DFT results

Q: What does DFT (PBEsol) give for wurtzite ZnSe?
A: The wavenumber of the lowest-lying optical phonon at the Brillouin zone centre (negative if imaginary) is 54.55 cm-1.

Task: estimate the DFT (PBEsol) result for ordered TiSi0.5Ge0.5 (space group C2/m) (biaxial ε∥ = +1%, (001) plane).
Answer: wavenumber of the lowest-lying optical phonon at the Brillouin zone centre (negative if imaginary) 34.07 cm-1

Q: What does DFT (PBEsol) give for 2H-AgInO2?
A: The wavenumber of the lowest-lying optical phonon at the Brillouin zone centre (negative if imaginary) is 28.86 cm-1.

Q: What does DFT (PBE) give for MgCdPCl (space group Pmm2)?
A: The wavenumber of the lowest-lying optical phonon at the Brillouin zone centre (negative if imaginary) is 53.03 cm-1.